Calculated properties

At the HSE06@PBE level, half-Heusler LiZnAs (biaxially strained by -2% in the (001) plane) shows a theoretical band gap of 1.50 eV. Experiment gives unstrained LiZnAs (F-43m) a band gap of 1.51 eV.
At the DFT-PBE level, HAlO2 in Pmn21 (biaxially strained by +3% in the (001) plane) shows an average electron effective mass of 0.37 m_e.